| Compound | System | Method | Remark | Result |
|---|---|---|---|---|
| amorphous indium gallium zinc oxide with an atomic ratio of In:Ga:Zn = 3:1:2 | O atom (bonded to 3 In and 1 Zn; 3.46 Å from the defect) at an O vacancy holding one H (charge +1; as H on metal; the missing O was bonded to 4 In; nearest metals In at 2.0 Å, In at 2.3 Å, In at 2.4 Å, In at 2.4 Å and In at 3.4 Å) | HSE06 on r2SCAN geometries | such values missed their lab check; a learned potential made the glass; the structure isn't a minimum in HSE06; includes a lasting rearrangement of the glass | NQCC C_Q for ¹⁷O -1.44 MHz |
| InGaZnO4 with an amorphous structure | O atom (bonded to 1 In, 1 Ga and 1 Zn at 1.81 to 2.13 Å), defect-free quenched configuration #4 | LAK on r2SCAN geometries | such values missed their lab check; a learned potential made the glass | NQCC C_Q for ¹⁷O 3.68 MHz |
| amorphous In-Ga-Zn oxide (In:Ga:Zn = 4:2:3) | O atom (bonded to 1 In, 1 Ga and 2 Zn; 3.32 Å from the defect) at an O vacancy (charge +2; the missing O was bonded to 2 In and 1 Zn; nearest metals Zn at 2.0 Å, In at 2.4 Å, In at 2.6 Å, In at 3.1 Å and Zn at 3.1 Å) | LAK on r2SCAN geometries | such values missed their lab check; a learned potential made the glass | NQCC C_Q for ¹⁷O -3.93 MHz |
| amorphous indium gallium zinc oxide with an atomic ratio of In:Ga:Zn = 3:1:1 | O atom (bonded to 3 In and 1 Zn at 2.00 to 2.45 Å), defect-free quenched configuration #1 | LAK on r2SCAN geometries | such values missed their lab check; a learned potential made the glass | NQCC C_Q for ¹⁷O 2.19 MHz |
| In2O3 with an amorphous structure | O atom (bonded to 4 In; 3.77 Å from the defect) at interstitial H (charge +1; as a hydroxyl; nearest metals In at 2.5 Å, In at 2.6 Å, In at 2.7 Å, In at 2.7 Å and In at 2.7 Å) | r2SCAN | such values missed their lab check; a learned potential made the glass; the sign means little, as η is near 1 | NQCC C_Q for ¹⁷O 1.99 MHz; EFG asymmetry parameter η 0.96 |
| amorphous indium gallium zinc oxide with an atomic ratio of In:Ga:Zn = 4:1:1 | O atom (bonded to 2 In and 1 Ga at 1.90 to 2.19 Å), defect-free quenched configuration #2 | r2SCAN | such values missed their lab check; a learned potential made the glass | NQCC C_Q for ¹⁷O 4.49 MHz; EFG asymmetry parameter η 0.82 |
| amorphous indium gallium zinc oxide with an atomic ratio of In:Ga:Zn = 1:1:2 | O atom (neighbours Zn at 1.96 Å (which has 4 O), Zn at 1.98 Å (4 O), Zn at 2.01 Å (4 O), In at 2.20 Å (6 O); 2.57 Å from the defect) at an O vacancy (charge 0; the missing O was bonded to 1 Ga and 3 Zn; nearest metals Ga at 1.4 Å, Zn at 1.7 Å, Zn at 2.0 Å, Zn at 2.2 Å and In at 2.9 Å) | r2SCAN | such values missed their lab check; a learned potential made the glass | NQCC C_Q for ¹⁷O -1.44 MHz; EFG asymmetry parameter η 0.79 |
| Ga2O3 with an amorphous structure | O atom (bonded to 3 Ga; 3.44 Å from the defect) at an O vacancy (charge +2; the missing O was bonded to 3 Ga; nearest metals Ga at 2.1 Å, Ga at 2.1 Å, Ga at 2.3 Å, Ga at 2.7 Å and Ga at 3.1 Å) | r2SCAN | such values missed their lab check; a learned potential made the glass | NQCC C_Q for ¹⁷O 6.08 MHz; EFG asymmetry parameter η 0.46 |
| amorphous indium gallium zinc oxide with an atomic ratio of In:Ga:Zn = 2:1:3 | O atom (bonded to 3 In and 1 Zn; 2.76 Å from the defect) at an O vacancy (charge 0; the missing O was bonded to 2 In and 1 Zn; nearest metals Zn at 1.7 Å, In at 1.9 Å, In at 2.1 Å, In at 3.3 Å and Zn at 3.5 Å) | HSE06 on r2SCAN geometries | such values missed their lab check; a learned potential made the glass; it may ionize in a larger cell | NQCC C_Q for ¹⁷O 2.33 MHz |
| amorphous indium zinc oxide with an atomic In:Zn ratio of 1:2 | O atom (bonded to 4 Zn; 3.82 Å from the defect) at interstitial H (charge -1; as a hydroxyl; nearest metals Zn at 2.3 Å, Zn at 2.6 Å, Zn at 2.6 Å, Zn at 2.6 Å and Zn at 2.7 Å) | HSE06 on r2SCAN geometries | such values missed their lab check; a learned potential made the glass; it may ionize in a larger cell; metals trap two of the electrons, and in HSE06 such forms are almost never as stable as charge +1 | NQCC C_Q for ¹⁷O 2.10 MHz |
| amorphous indium gallium zinc oxide with an atomic ratio of In:Ga:Zn = 5:1:3 | O atom (bonded to 3 In and 1 Zn; 3.44 Å from the defect) at an O vacancy (charge +2; the missing O was bonded to 1 Ga and 2 Zn; nearest metals Zn at 2.4 Å, Zn at 2.5 Å, Ga at 2.7 Å, In at 2.9 Å and Ga at 3.4 Å) | LAK on r2SCAN geometries | such values missed their lab check; a learned potential made the glass | NQCC C_Q for ¹⁷O 2.37 MHz |
| amorphous indium gallium zinc oxide with an atomic ratio of In:Ga:Zn = 5:1:6 | O atom (bonded to 1 In and 2 Zn; 2.80 Å from the defect) at an O vacancy holding one H (charge +1; as H on metal; the missing O was bonded to 2 In and 2 Zn; nearest metals Zn at 1.9 Å, In at 2.0 Å, In at 2.2 Å, Zn at 2.4 Å and Zn at 3.0 Å) | LAK on r2SCAN geometries | such values missed their lab check; a learned potential made the glass | NQCC C_Q for ¹⁷O 3.44 MHz |
| amorphous indium gallium zinc oxide with an atomic ratio of In:Ga:Zn = 2:2:1 | O atom (of a hydroxyl; neighbours In at 2.08 Å (which has 5 O), In at 2.13 Å (6 O); H at 0.991 Å; 0.99 Å from the defect) at interstitial H (charge -1; as a hydroxyl; nearest metals Ga at 2.4 Å, In at 2.6 Å, In at 2.6 Å, In at 2.6 Å and In at 2.9 Å) | LAK on r2SCAN geometries | such values missed their lab check; a learned potential made the glass; it may ionize in a larger cell; metals trap two of the electrons, and in HSE06 such forms are almost never as stable as charge +1 | NQCC C_Q for ¹⁷O 5.72 MHz; EFG asymmetry parameter η 0.72 |
| amorphous indium zinc oxide with an atomic In:Zn ratio of 1:3 | O atom (neighbours Zn at 1.88 Å (which has 4 O), Zn at 2.02 Å (5 O), Zn at 2.06 Å (4 O), In at 2.32 Å (4 O); 3.4 Å from the defect) at an O vacancy (charge 0; the missing O was bonded to 1 In and 3 Zn; nearest metals Zn at 1.7 Å, In at 1.9 Å, Zn at 1.9 Å, Zn at 2.2 Å and Zn at 3.0 Å) | HSE06 on r2SCAN geometries | such values missed their lab check; a learned potential made the glass; it may ionize in a larger cell | NQCC C_Q for ¹⁷O -2.97 MHz; EFG asymmetry parameter η 0.44 |
| amorphous indium gallium zinc oxide with an atomic ratio of In:Ga:Zn = 2:1:1 | O atom (bonded to 2 In and 1 Zn; to 3 In without the defect; 2.83 Å from the defect) at an O vacancy holding two H (charge 0; as two H on metals; the missing O was bonded to 4 In; nearest metals In at 1.9 Å, In at 2.4 Å, In at 2.6 Å, In at 3.5 Å and In at 3.6 Å) | HSE06 on r2SCAN geometries | such values missed their lab check; a learned potential made the glass; includes a lasting rearrangement of the glass | NQCC C_Q for ¹⁷O 4.40 MHz |
| amorphous indium zinc oxide with an atomic In:Zn ratio of 5:1 | O atom (bonded to 4 In at 2.09 to 2.40 Å) (the lower in coupling of 2 such), defect-free quenched configuration #2 | HSE06 on r2SCAN geometries | such values missed their lab check; a learned potential made the glass; the sign means little, as η is near 1 | NQCC C_Q for ¹⁷O 2.88 MHz |
| amorphous indium gallium zinc oxide with an atomic ratio of In:Ga:Zn = 1:1:4 | O atom (neighbours Zn at 1.90 Å (which has 4 O), Zn at 1.99 Å (4 O), In at 2.16 Å (6 O); 3.13 Å from the defect) at interstitial H (charge -1; as H on metal; nearest metals Zn at 1.7 Å, In at 1.9 Å, Zn at 2.5 Å, In at 2.9 Å and Zn at 3.2 Å) | HSE06 on r2SCAN geometries | such values missed their lab check; a learned potential made the glass; usually not the lowest form at this charge; the sign means little, as η is near 1 | NQCC C_Q for ¹⁷O 4.80 MHz; EFG asymmetry parameter η 0.95 |
| amorphous indium gallium zinc oxide with an atomic ratio of In:Ga:Zn = 1:2:1 | O atom (bonded to 2 Ga and 1 Zn; 3.60 Å from the defect) at an O vacancy (charge +2; the missing O was bonded to 2 In and 1 Ga; nearest metals Ga at 2.0 Å, In at 2.0 Å, In at 2.9 Å, In at 3.4 Å and Ga at 3.5 Å) | r2SCAN | such values missed their lab check; a learned potential made the glass; includes a lasting rearrangement of the glass; the sign means little, as η is near 1 | NQCC C_Q for ¹⁷O 5.29 MHz; EFG asymmetry parameter η 0.90 |